DFT results

We ran r²SCAN on Mo2ReTe8Ti (space group Pmm2) (+3.38% shear strain between [100] and [010]) and found that its calculated bandgap is 0.0 eV.